zirconium substituted for hafnium at the head-to-tail 90° domain wall on the (011) plane of HfO2 (space group Pca2_1), a twin that exchanges b and c, by the operation (a,c,b), charge 0, defect at (0, 0, 0) of the non-polar parent's cell, one defect per 74 Å² of wall, wall moving with oxygen staying in its cation tetrahedron by PBEsol on r2SCAN+rVV10 geometries (remark: not checked against measurements) → activation energy for the domain wall to step through the defect (easier direction) 0.071 eV, energy barrier for the domain wall to step through the defect in the harder direction 0.084 eV, largest overall uphill energy for the domain wall to get past the defect, easier of the two directions 0.086 eV, ΔE_barrier for the DW to pass the defect, overall, harder direction 0.087 eV, activation energy for motion of an equal area of pristine domain wall 0.079 eV
La in place of Hf at the 180° domain wall on (010) in polar orthorhombic (Pca21) HfO2, with the tetragonal pattern kept and the polar layers in register, charge -1, defect at (0, 0, 0) of the non-polar parent's cell, one defect per 106 Å² of wall, wall moving with oxygen staying in its cation tetrahedron by LDA on r2SCAN+rVV10 geometries (remark: not checked against measurements; uncorrected for its images' field, which can attract the wall) → activation energy for the domain wall to step through the defect (easier direction) 0.054 eV, energy barrier for the domain wall to step through the defect in the harder direction 0.552 eV, largest overall uphill energy for the domain wall to get past the defect, easier of the two directions 0.645 eV, ΔE_barrier for the DW to pass the defect, overall, harder direction 0.891 eV
Sr in place of Al at the 180° domain wall on (10-10) in wurtzite AlN, the zigzag inversion boundary IDB*, charge -1, one defect per 93 Å² of wall, wall moving held flat by HSE06 on r2SCAN+rVV10 geometries (remark: not checked against measurements; uncorrected for its images' field, which can attract the wall) → activation energy for the domain wall to step through the defect (easier direction) 3.489 eV, energy barrier for the domain wall to step through the defect in the harder direction 3.766 eV, largest overall uphill energy for the domain wall to get past the defect, easier of the two directions 3.699 eV, ΔE_barrier for the DW to pass the defect, overall, harder direction 3.786 eV
La in place of Hf at the 180° domain wall on (010) in polar orthorhombic (Pca21) Hf0.5Zr0.5O2, with the tetragonal pattern reversed and the polar layers in register, which is locally Pbca, cations ordered in planes that alternate along c, charge -1, defect at (0, 0, 0) of the non-polar parent's cell, one defect per 53 Å² of wall, wall moving with oxygen crossing the cation plane by PBEsol on r2SCAN+rVV10 geometries (remark: not checked against measurements; uncorrected for its images' field, which can attract the wall) → activation energy for the domain wall to step through the defect (easier direction) 0.737 eV, energy barrier for the domain wall to step through the defect in the harder direction 0.820 eV, largest overall uphill energy for the domain wall to get past the defect, easier of the two directions 0.838 eV, ΔE_barrier for the DW to pass the defect, overall, harder direction 0.909 eV
Fe-for-Ti substitution complexed with V_O at a tetragonal BaTiO3 180° DW (wall plane (100)), with a and b clamped to SrTiO3, charge +1, defect at (0.5, 0.5, 0.5) and (0.5, 0.5, 0) of the non-polar parent's cell, one defect per 65 Å² of wall, wall moving held flat by r2SCAN on r2SCAN+rVV10 geometries (remark: not checked against measurements; the defect partly reverses its neighbours; uncorrected for its images' field, which can attract the wall) → activation energy for the domain wall to step through the defect (easier direction) 0.146 eV, energy barrier for the domain wall to step through the defect in the harder direction 0.147 eV, largest overall uphill energy for the domain wall to get past the defect, easier of the two directions 0.335 eV, ΔE_barrier for the DW to pass the defect, overall, harder direction 0.363 eV
substitutional silicon at the Hf site in the 180° polarization domain wall lying on (010) in Pca2_1 Hf0.5Zr0.5O2, with the tetragonal pattern kept and the polar layers in register, cations ordered in planes that alternate along c, at -2% biaxial strain across the polar axis, charge 0, defect at (0, 0, 0) of the non-polar parent's cell, one defect per 53 Å² of wall, wall moving with oxygen staying in its cation tetrahedron by r2SCAN+rVV10 (remark: not checked against measurements; the wall slides freely from some places; corrected for a drift in the clean cell's energy) → activation energy for the domain wall to step through the defect (easier direction) 0.095 eV, energy barrier for the domain wall to step through the defect in the harder direction 0.519 eV, largest overall uphill energy for the domain wall to get past the defect, easier of the two directions 0.919 eV, ΔE_barrier for the DW to pass the defect, overall, harder direction 0.922 eV
As in place of N at the 180° domain wall on (11-20) in wurtzite AlN, the armchair inversion boundary, charge 0, one defect per 107 Å² of wall, wall moving held flat by PBEsol on r2SCAN+rVV10 geometries (remark: not checked against measurements) → activation energy for the domain wall to step through the defect (easier direction) 1.622 eV, energy barrier for the domain wall to step through the defect in the harder direction 1.622 eV, largest overall uphill energy for the domain wall to get past the defect, easier of the two directions 2.048 eV, ΔE_barrier for the DW to pass the defect, overall, harder direction 2.048 eV, activation energy for motion of an equal area of pristine domain wall 1.873 eV
Sc substituting for Al at the 180° domain wall on (10-10) in wurtzite AlN, the zigzag inversion boundary IDB*, at +4% biaxial strain across the polar axis, charge 0, one defect per 94 Å² of wall, wall moving held flat by HSE06 on r2SCAN+rVV10 geometries (remark: not checked against measurements) → activation energy for the domain wall to step through the defect (easier direction) 1.846 eV, energy barrier for the domain wall to step through the defect in the harder direction 2.024 eV, largest overall uphill energy for the domain wall to get past the defect, easier of the two directions 2.138 eV, ΔE_barrier for the DW to pass the defect, overall, harder direction 2.145 eV, activation energy for motion of an equal area of pristine domain wall 1.975 eV
a vacancy of O at the 180° domain wall on (010) in polar orthorhombic (Pca21) HfO2, with the tetragonal pattern reversed and the polar layers in register, which is locally Pbca, charge +1, defect at (0.25, 0.25, 0.25) of the non-polar parent's cell, 4-fold O site, one defect per 53 Å² of wall, wall moving with oxygen crossing the cation plane by r2SCAN+rVV10 (remark: not checked against measurements; uncorrected for its images' field, which can attract the wall) → activation energy for the domain wall to step through the defect (easier direction) 1.025 eV, energy barrier for the domain wall to step through the defect in the harder direction 1.063 eV, largest overall uphill energy for the domain wall to get past the defect, easier of the two directions 1.086 eV, ΔE_barrier for the DW to pass the defect, overall, harder direction 1.087 eV
Ge substituting for Al at the 180° domain wall on (10-10) in wurtzite AlN, the zigzag inversion boundary IDB*, charge +1, one defect per 185 Å² of wall, wall moving held flat by PBEsol on r2SCAN+rVV10 geometries (remark: not checked against measurements; uncorrected for its images' field, which can attract the wall) → activation energy for the domain wall to step through the defect (easier direction) 5.607 eV, energy barrier for the domain wall to step through the defect in the harder direction 5.730 eV, largest overall uphill energy for the domain wall to get past the defect, easier of the two directions 5.713 eV, ΔE_barrier for the DW to pass the defect, overall, harder direction 5.730 eV
O vacancy at the 180° domain wall on (100) in polar orthorhombic (Pca2₁) Hf0.5Zr0.5O2, with the tetragonal pattern kept and the polar layers in register, cations ordered in planes that alternate along c, charge 0, defect at (0.25, 0.25, 0.25) of the non-polar parent's cell, 4-fold O site, one defect per 51 Å² of wall, wall moving with oxygen staying in its cation tetrahedron by PBEsol on r2SCAN+rVV10 geometries (remark: not checked against measurements; the fixed cell favours places midway through a step; depends on the cell's width) → activation energy for the domain wall to step through the defect (easier direction) 0.258 eV, energy barrier for the domain wall to step through the defect in the harder direction 0.284 eV, largest overall uphill energy for the domain wall to get past the defect, easier of the two directions 0.355 eV, ΔE_barrier for the DW to pass the defect, overall, harder direction 0.399 eV
N vacancy at the 180° domain wall on (21-30) in wurtzite AlN, an IDB* with a kink every 2½ cells, whose step moves those kinks, charge +1, one defect per 123 Å² of wall by LDA on r2SCAN+rVV10 geometries (remark: not checked against measurements; uncorrected for its images' field, which can attract the wall) → activation energy for the domain wall to step through the defect (easier direction) 0.808 eV, energy barrier for the domain wall to step through the defect in the harder direction 0.812 eV, largest overall uphill energy for the domain wall to get past the defect, easier of the two directions 1.670 eV, ΔE_barrier for the DW to pass the defect, overall, harder direction 1.670 eV